Calculated properties

bare MgO(100), one impact of a neutral 15 eV Ar atom, incident along the normal, on a line that passes 1.09 Å from O at the top and 1.11 Å from Mg at the top, slab at 0 K, depths below the host's highest atom, negative above it; r2SCAN molecular dynamics (remark: the total energy wasn't well conserved; one trajectory, not a mean); kinetic energy of the impinging particle at a simulation time of 1.3 fs 15.04 eV; kinetic energy of the impinging particle at a simulation time of 8.9 fs 15.05 eV; kinetic energy of the impinging particle at a simulation time of 16.6 fs 14.88 eV; kinetic energy of the impinging particle at a simulation time of 24.3 fs 13.41 eV; kinetic energy of the impinging particle at a simulation time of 33.2 fs 6.63 eV; kinetic energy of the impinging particle at a simulation time of 35.5 fs 4.49 eV
hydroxylated monoclinic HfO2(001), with 7.6 bridging OH per nm², after adding 7.6 HF per nm², one impact of a neutral 25 eV Ar atom, incident along the normal, aimed at a point 0.1 Å from the highest Hf atom, on a line that passes 0.70 Å from F at the top and 1.99 Å from H at the top, slab at 0 K, depths below the host's highest atom, negative above it; r2SCAN molecular dynamics (remark: the total energy wasn't well conserved; one trajectory, not a mean); kinetic energy of the impinging particle at a simulation time of 1.2 fs 25.02 eV; kinetic energy of the impinging particle at a simulation time of 7.1 fs 24.89 eV; kinetic energy of the impinging particle at a simulation time of 13 fs 23.26 eV; kinetic energy of the impinging particle at a simulation time of 20.4 fs 13.73 eV; kinetic energy of the impinging particle at a simulation time of 29.8 fs 6.50 eV; kinetic energy of the impinging particle at a simulation time of 49.4 fs 0.24 eV
reconstructed bare β-Si₃N₄(0001), one impact of a neutral 25 eV O atom, normal incidence, aimed 0.1 Å from the highest Si atom, along a line passing 0.10 Å from Si 0.6 Å below the top and 1.66 Å from N at the top, slab at 0 K, depths measured down from the host's highest atom, negative above it; r2SCAN molecular dynamics (remark: one trajectory, not a mean); kinetic energy of the impinging particle at a simulation time of 28.7 fs 3.44 eV; kinetic energy of the impinging particle at a simulation time of 39.3 fs 3.30 eV; kinetic energy of the impinging particle at a simulation time of 49.4 fs 3.14 eV
bare W(110), one impact of a neutral 50 eV Ar atom, incident along the normal, aimed at a point 0.1 Å from the middle of the widest gap between the top atoms, on a line that passes 1.57 Å from W at the top and 1.73 Å from W at the top, slab at 0 K, depths below the host's highest atom, negative above it; r2SCAN molecular dynamics (remark: one trajectory, not a mean); kinetic energy of the impinging particle at a simulation time of 141.6 fs 9.27 eV
initially bare Cu(111) after adding 9.1 Cl per nm², one impact of a neutral 35 eV Ar atom, incident at 90° to the surface plane, undeflected path 0.84 Å from Cl and 0.17 Å from Cu, respectively 1.6 Å above and 0.4 Å below the highest host atom, depth positive below that atom, target temperature 0 K; r2SCAN molecular dynamics (remark: one trajectory, not a mean); kinetic energy of the impinging particle at a simulation time of 1 fs 35.01 eV; kinetic energy of the impinging particle at a simulation time of 6 fs 34.90 eV; kinetic energy of the impinging particle at a simulation time of 11 fs 34.01 eV; kinetic energy of the impinging particle at a simulation time of 16.2 fs 29.13 eV; kinetic energy of the impinging particle at a simulation time of 22.2 fs 17.81 eV; kinetic energy of the impinging particle at a simulation time of 29.8 fs 12.68 eV
bare TiN(100), one impact of a neutral 35 eV Ar atom, incident along the normal, aimed at a point 0.1 Å from the highest atom, which is N, on a line that passes 0.10 Å from N at the top and 0.10 Å from Ti 2.2 Å below the top, slab at 0 K, depths below the host's highest atom, negative above it; r2SCAN molecular dynamics (remark: one trajectory, not a mean); kinetic energy of the impinging particle at a simulation time of 37.2 fs 0.49 eV; kinetic energy of the impinging particle at a simulation time of 63.5 fs 1.58 eV; kinetic energy of the impinging particle at a simulation time of 100.1 fs 3.71 eV; kinetic energy of the impinging particle at a simulation time of 113.6 fs 6.43 eV; kinetic energy of the impinging particle at a simulation time of 124.9 fs 7.24 eV; kinetic energy of the impinging particle at a simulation time of 146.8 fs 7.27 eV